{"compound": "RuIrCu6Al8", "space_group": "Cmmm", "system": "Ni substituting for Cu (next to 8 Al and 6 Cu), 16.7% Ni", "method": "PW91", "average DOS within approximately ±0.4 eV of the Fermi level [states/eV per atom]": 0.225}
{"compound": "tetragonal LaIrSi3", "space_group": "I4mm, no. 107", "system": "neutral Ir-on-La antisite (Ir_La), 25 atoms per supercell", "method": "DFT (PBEsol)", "average DOS within approximately ±0.4 eV of the Fermi level [states/eV per atom]": 0.316}
{"compound": "trigonal TaNbN", "space_group": "P31m, no. 157", "method": "r2SCAN meta-GGA", "average DOS within approximately ±0.4 eV of the Fermi level [states/eV per atom]": 0.375}
{"compound": "monoclinic Ti4Al3Si5", "space_group": "Cm, no. 8", "method": "DFT (PBEsol)", "average DOS within approximately ±0.4 eV of the Fermi level [states/eV per atom]": 0.443, "modulus of rigidity (Hill average) [GPa]": 100.2, "Young's modulus (Voigt–Reuss–Hill average) [GPa]": 238.6, "Γ-point frequency of the computational cell's topmost phonon branch [cm⁻¹]": 441.9, "mixing enthalpy with respect to Cmcm TiSi2 and Cmcm TiAl2 [meV/atom]": -9.367, "ν_VRH": 0.191}
{"compound": "CoNi3Si4", "space_group": "Pmn21", "method": "r²SCAN+rVV10", "average DOS within approximately ±0.4 eV of the Fermi level [states/eV per atom]": 0.264}
{"compound": "orthorhombic TiCoSi", "space_group": "Pnma, no. 62", "method": "DFT (PBE)", "average DOS within approximately ±0.4 eV of the Fermi level [states/eV per atom]": 0.774}
{"compound": "hexagonal TaMoS2Se2", "space_group": "P-6m2, no. 187", "system": "Re substitutional on Ta (Re_Ta), 1 out of 4", "method": "PBE+D3(BJ)", "average DOS within approximately ±0.4 eV of the Fermi level [states/eV per atom]": 0.234}
{"compound": "trigonal PtAuSn2", "space_group": "P-3m1, no. 164", "system": "Ga substitutional on Sn (Ga_Sn), 1 out of 18", "method": "r2SCAN meta-GGA", "average DOS within approximately ±0.4 eV of the Fermi level [states/eV per atom]": 0.390}